DFT results

PBEsol (partly with r2SCAN force constants) + T-matrix and Boltzmann transport predicts that an interstitial Fe atom in bixbyite In2O3 [Ia-3, no. 206] (charge state +2, 4 unpaired electrons, free-carrier scattering neglected) (remark: the same calculation in r2SCAN missed its lab check on dopants that give free carriers; the defect's scattering is probably a little low; leaves out scattering by the defect's spin or reorientation; may not be converged in the phonon mesh; rough, as it's largely extrapolated to long waves; rough, as an atom is too loosely held to be harmonic) has a phonon thermal conductivity at 300 K and a defect density of 1 × 10²¹ cm⁻³ of 3.45 W/m·K.
HSE06 (partly with r2SCAN force constants) + T-matrix and Boltzmann transport predicts that a Si-on-Ga substitution in rhombohedral ZnInGaO4 [R3m, no. 160] (ordered host, defect charge +1, defect density 1E20/cm³, carrier scattering of phonons omitted, direction-averaged) (remark: the same calculation in r2SCAN missed its lab check on dopants that give free carriers; the defect's scattering is probably a little low; the real, disordered material conducts heat much less well) has a lattice thermal conductivity (T = 300 K, boundary mean free path Λ_b = 20 nm) of 5.52 W/m·K, a lattice thermal conductivity (T = 300 K, boundary mean free path Λ_b = 100 nm) of 9.99 W/m·K and a lattice thermal conductivity (T = 300 K, boundary mean free path Λ_b = 1000 nm) of 17.1 W/m·K.
HSE06 (partly with r2SCAN force constants) + T-matrix and Boltzmann transport gives an interstitial P atom in 4H-SiC (4H polytype, +3 charge state, defect concentration 1×10²⁰ cm⁻³, free-carrier scattering neglected, directionally averaged) (remark: the same calculation in r2SCAN missed its lab check on dopants that give free carriers; the defect's scattering is probably a little low; from a small supercell, whose images affect the defect strongly) a lattice thermal conductivity (T = 300 K, boundary mean free path Λ_b = 20 nm) of 23.5 W/m·K, a lattice thermal conductivity (T = 300 K, boundary mean free path Λ_b = 100 nm) of 51.4 W/m·K and a lattice thermal conductivity (T = 300 K, boundary mean free path Λ_b = 1000 nm) of 118 W/m·K.
PBEsol (partly with r2SCAN force constants) + T-matrix and Boltzmann transport gives an interstitial Na atom in diamond-cubic Ge [Fd-3m, no. 227] (q = +1, n_def = 1 × 10²⁰ cm⁻³, no scattering by free carriers) (remark: the same calculation in r2SCAN missed its lab check on dopants that give free carriers; the host's gap nearly or wholly closes in this functional) a lattice thermal conductivity (T = 300 K, boundary mean free path Λ_b = 20 nm) of 5.73 W/m·K, a lattice thermal conductivity (T = 300 K, boundary mean free path Λ_b = 100 nm) of 11.5 W/m·K and a lattice thermal conductivity (T = 300 K, boundary mean free path Λ_b = 1000 nm) of 21.9 W/m·K.
r2SCAN + T-matrix and Boltzmann transport predicts that an interstitial Li atom in corundum-type Ga2O3 (q = +1, n_def = 1 × 10²⁰ cm⁻³, no scattering by free carriers) (remark: this method missed its lab check on dopants that give free carriers; the defect's scattering is probably a little low) has a lattice thermal conductivity perpendicular to the c axis at 300 K of 15.1 W/m·K and a phonon thermal conductivity parallel to the c-axis at T = 300 K of 15.9 W/m·K.
HSE06 (partly with r2SCAN force constants) + T-matrix and Boltzmann transport predicts that Zn on B's site in cubic BAs [F-43m] (charge -1, no free-carrier scattering) (remark: the same calculation in r2SCAN missed its lab check on dopants that give free carriers) has a lattice thermal conductivity at 300 K for a defect concentration of 1 × 10¹⁷ cm⁻³ of 1590 W/m·K, a phonon heat conductivity for 1 × 10¹⁸ defects per cubic centimetre at 300 K of 1310 W/m·K, a k_L (300 K, defect conc. 1e19 cm⁻³) of 580 W/m·K, a lattice heat conductivity for 1 × 10²⁰ defects per cubic centimetre at 300 K of 163 W/m·K and a phonon thermal conductivity at 300 K and a defect density of 1 × 10²¹ cm⁻³ of 57.3 W/m·K.
r2SCAN + T-matrix and Boltzmann transport gives a Zn-on-Ge substitution in zinc-blende Ge0.5Si0.5 (ordered model, q = -2, n_def = 1×10²⁰ cm⁻³, without phonon-carrier scattering) (remark: this method missed its lab check on dopants that give free carriers; the real, disordered material conducts heat much less well) a κ_L (300 K, defect mass perturbation only) of 126 W/m·K and a κ_lat at 300 K with the defect modeled as a pure force-constant perturbation of 84.5 W/m·K.
r2SCAN + T-matrix and Boltzmann transport predicts that interstitial Mg in wurtzite GaN [P63mc] (charge +2, no free-carrier scattering, 1e20 defects/cm³) (remark: this method missed its lab check on dopants that give free carriers; the defect's scattering is probably a little low) has a lattice thermal conductivity perpendicular to the c axis at 300 K of 124 W/m·K and a phonon thermal conductivity parallel to the c-axis at T = 300 K of 119 W/m·K.
PBEsol (partly with r2SCAN force constants) + T-matrix and Boltzmann transport gives Pt on a lattice site in Si-I (q = +1, 1 unpaired spin, without phonon-carrier scattering) (remark: the same calculation in r2SCAN missed its lab check on dopants that give free carriers; leaves out scattering by the defect's spin or reorientation; rough, as it's largely extrapolated to long waves; rough, as its electronic state depends on the k-points) a phonon thermal conductivity at 300 K and a defect density of 1 × 10²¹ cm⁻³ of 10.3 W/m·K.
HSE06 (partly with r2SCAN force constants) + T-matrix and Boltzmann transport gives Mo on a lattice site in cubic diamond (C) (charge state 0, 2 unpaired spins) (remark: the same calculation in r2SCAN missed its lab check; leaves out scattering by the defect's spin or reorientation; from a small supercell, whose images affect the defect strongly) a lattice thermal conductivity at 300 K for a defect concentration of 1 × 10¹⁷ cm⁻³ of 2580 W/m·K, a phonon heat conductivity for 1 × 10¹⁸ defects per cubic centimetre at 300 K of 2390 W/m·K, a k_L (300 K, defect conc. 1e19 cm⁻³) of 1600 W/m·K and a lattice heat conductivity for 1 × 10²⁰ defects per cubic centimetre at 300 K of 510 W/m·K.
r2SCAN + T-matrix and Boltzmann transport predicts that interstitial Fe in wurtzite AlN [P63mc] (neutral, 2 unpaired electrons, averaged over directions) (remark: this method missed its lab check; leaves out scattering by the defect's spin or reorientation) has a lattice thermal conductivity at 300 K for a defect concentration of 1 × 10¹⁷ cm⁻³ of 343 W/m·K, a phonon heat conductivity for 1 × 10¹⁸ defects per cubic centimetre at 300 K of 334 W/m·K, a k_L (300 K, defect conc. 1e19 cm⁻³) of 276 W/m·K, a lattice heat conductivity for 1 × 10²⁰ defects per cubic centimetre at 300 K of 141 W/m·K and a phonon thermal conductivity at 300 K and a defect density of 1 × 10²¹ cm⁻³ of 47.2 W/m·K.
PBEsol (partly with r2SCAN force constants) + T-matrix and Boltzmann transport predicts that Sr on Al's site in α-Al2O3 [R-3c] (charge -1, Sr relaxed off the site, no free-carrier scattering, averaged over directions) (remark: the same calculation in r2SCAN missed its lab check on dopants that give free carriers; the defect's scattering is probably a little low) has a lattice thermal conductivity at 300 K for a defect concentration of 1 × 10¹⁷ cm⁻³ of 36.4 W/m·K, a phonon heat conductivity for 1 × 10¹⁸ defects per cubic centimetre at 300 K of 36.2 W/m·K, a k_L (300 K, defect conc. 1e19 cm⁻³) of 34.4 W/m·K, a lattice heat conductivity for 1 × 10²⁰ defects per cubic centimetre at 300 K of 26.0 W/m·K and a phonon thermal conductivity at 300 K and a defect density of 1 × 10²¹ cm⁻³ of 12.7 W/m·K.
r2SCAN + T-matrix and Boltzmann transport gives a Fe-on-Zn substitution in wurtzite ZnO [P63mc, no. 186] (charge state +1, 5 unpaired electrons, free-carrier scattering neglected, defect concentration 1 × 10²⁰ cm⁻³) (remark: this method missed its lab check on dopants that give free carriers; the defect's scattering is probably a little low; leaves out scattering by the defect's spin or reorientation) a lattice thermal conductivity perpendicular to the c axis at 300 K of 43.1 W/m·K and a phonon thermal conductivity parallel to the c-axis at T = 300 K of 47.2 W/m·K.
r2SCAN + T-matrix and Boltzmann transport predicts that a F-on-N substitution in zinc-blende BN (neutral charge state) (remark: this method missed its lab check; rough, as a distortion around the defect is nearly unstable) has a lattice thermal conductivity at 300 K for a defect concentration of 1 × 10¹⁷ cm⁻³ of 811 W/m·K, a phonon heat conductivity for 1 × 10¹⁸ defects per cubic centimetre at 300 K of 787 W/m·K, a k_L (300 K, defect conc. 1e19 cm⁻³) of 660 W/m·K, a lattice heat conductivity for 1 × 10²⁰ defects per cubic centimetre at 300 K of 328 W/m·K and a phonon thermal conductivity at 300 K and a defect density of 1 × 10²¹ cm⁻³ of 94.6 W/m·K.